Calculated properties

We ran r²SCAN+U on monoclinic Mn₃O₂F₄ in C2, No. 5 and found that its effective mass of electrons is 1.60 m_e.

We ran r2SCAN on monoclinic Cs₃KZn₂Sn₂ in Pm, No. 6 and found that its effective mass of electrons is 1.10 m_e.

When hexagonal Sc₃Al₃C₂O₅ in P6₃/mmc, No. 194 is calculated with r2SCAN, the effective mass of electrons is 0.56 m_e.

When orthorhombic RbGeON in Pca2₁, No. 29 is calculated with r2SCAN, the effective mass of electrons is 0.34 m_e.

We ran r2SCAN on monoclinic Sr₂NpVO₆ in P2₁/c, No. 14 and found that its effective mass of electrons is 5.80 m_e.

When triclinic LiCoBO₃ in P1̄, No. 2 is calculated with r²SCAN+U, the effective mass of electrons is 17.00 m_e.

When rhombohedral BaAg₂PbCl₆ in R3, No. 146 is calculated with r²SCAN+rVV10, the effective mass of electrons is 1.00 m_e.

When monoclinic Cs₃Br₃F in C2/m, No. 12 is calculated with r²SCAN+rVV10, the effective mass of electrons is 22.00 m_e.

When Hg2PdNpO6 in C2/m is calculated with r2SCAN, the effective mass of electrons is 1.90 m_e.

We ran r²SCAN+rVV10 on alpha-Cs3Sb2Cl9 in P-3m1 and found that its effective mass of electrons is 0.83 m_e.

When monoclinic ScCrCl₆ in C2, No. 5 is calculated with r²SCAN+U+rVV10, the effective mass of electrons is 6.60 m_e.

We ran r²SCAN+rVV10 on monoclinic C₁₄H₁₂CoF₂O₆ in P2₁/c, No. 14 and found that its effective mass of electrons is 14.00 m_e.

We ran r²SCAN+rVV10 on Ba4SbPCl2 in P2/m and found that its effective mass of electrons is 0.47 m_e.

We ran r²SCAN+U on Cs2BaCo2O6 in C2/m and found that its effective mass of electrons is 7.70 m_e.

When Cs2NaRhBr6 in P-3m1 is calculated with r²SCAN+rVV10, the effective mass of electrons is 1.30 m_e.

We ran r2SCAN on Tl6PoO6 in R-3 and found that its effective mass of electrons is 0.92 m_e.

We ran r2SCAN on orthorhombic BaMgCdF₆ in Imma, No. 74 and found that its effective mass of electrons is 0.60 m_e.

We ran r²SCAN+rVV10 on monoclinic Na₃Sm₂TmSe₆ in C2/m, No. 12 and found that its effective mass of electrons is 0.50 m_e.

We ran r²SCAN+rVV10 on rhombohedral SnS₂ in R3̄m, No. 166 and found that its effective mass of electrons is 0.52 m_e.

When monoclinic Pd(NH₃)₄Cl₂·4NH₃ in P2₁/c, No. 14 is calculated with r²SCAN+rVV10, the effective mass of electrons is 8.40 m_e.

When monoclinic C₁₁H₁₂N₂O₂ in P2₁, No. 4 is calculated with r²SCAN+rVV10, the effective mass of electrons is 4.50 m_e.

When Rb3Ac2PuO6 in C2/m is calculated with r2SCAN, the effective mass of electrons is 0.46 m_e.

We ran r²SCAN+rVV10 on monoclinic Tl₂HgBr₈ in C2/m, No. 12 and found that its effective mass of electrons is 0.39 m_e.

We ran r2SCAN on rhombohedral Li₆OCl₄ in R3̄c, No. 167 and found that its effective mass of electrons is 0.51 m_e.

When tetragonal SrZrN₂ in I4₁/amd, No. 141 is calculated with r2SCAN, the effective mass of electrons is 0.14 m_e.

We ran r²SCAN+rVV10 on monoclinic CsAgZnCl₅ in C2/c, No. 15 and found that its effective mass of electrons is 1.10 m_e.

When monoclinic Am(HF)(BF₄)₂F in P2₁/m, No. 11 is calculated with r2SCAN, the effective mass of electrons is 17.00 m_e.

We ran r²SCAN+rVV10 on Ni(BrO4)2·6H2O in P-3 and found that its effective mass of electrons is 0.83 m_e.

When tetragonal Rb₂TlZrOF₅ in I4mm, No. 107 is calculated with r2SCAN, the effective mass of electrons is 1.80 m_e.

We ran r2SCAN on tetragonal BaAg₂Ta₂O₇ in I4/mmm, No. 139 and found that its effective mass of electrons is 0.61 m_e.

We ran r2SCAN on TlSrF5 in C2/c and found that its effective mass of electrons is 0.62 m_e.

When triclinic Mg₃[BPO₄(OH)₃]₂·6H₂O in P1̄, No. 2 is calculated with r²SCAN+rVV10, the effective mass of electrons is 0.53 m_e.